Calculated properties

Within DFT-LDA, Ge3Br2I4 (No. 164) is found to have a compression modulus of 21 GPa.
Within MACE-MPA-0 (machine-learned potential), LuBi2O4Cl (No. 123) is found to have a compression modulus of 69 GPa.
Within SevenNet-0 (machine-learned potential), AgInIr4O8 (No. 216) is found to have a compression modulus of 111 GPa.
Within PBE+D3(BJ), Al2PCl2Br (No. 10) is found to have a compression modulus of 14 GPa.
Within SevenNet-0 (machine-learned potential), RuNi4Si10 (R-3m) is found to have a compression modulus of 151 GPa.
CsCl-type CsI was studied in r2SCAN+D3(BJ), where its compression modulus equals 13 GPa. In the lab, CsI (Pm-3m) shows a bulk modulus of 11.89 GPa (CsCl structure, ultrasonic).
Within DFT-LDA, zincblende CdTe is found to have a compression modulus of 47 GPa. Experiment gives it a bulk modulus of 42.4 GPa (cubic, 298 K).
Within PET-OMat-S (machine-learned potential), CaF2-type PtAl2 (using the PtGa2 cell parameters) is found to have a compression modulus of 107 GPa.
Within PET-OMat-S (machine-learned potential), MnFePd3Co3 (No. 38) is found to have a compression modulus of 139 GPa.
Within MACE-MPA-0+D3(BJ) (machine-learned potential), AlVO4 (No. 65) is found to have a compression modulus of 207 GPa.
Within MEAM (force field), MnFe2Ni9 (No. 164) is found to have a compression modulus of 182 GPa.
ordered Ga0.5Al0.5N (No. 166) was studied in GGA-PBEsol, where its compression modulus equals 248 GPa.
Within PET-OMAD-S (machine-learned potential), ordered Ta0.25Nb0.75P (No. 5) is found to have a compression modulus of 183 GPa.
Within SevenNet-l3i5 (machine-learned potential), SnGe2Se2Te (No. 164) is found to have a compression modulus of 51 GPa.
Within SevenNet-0 (machine-learned potential), Co6Cd2CN (No. 123) is found to have a compression modulus of 170 GPa.
BAlPSb (No. 156) was studied in MACE-MPA-0 (machine-learned potential), where its compression modulus equals 86 GPa.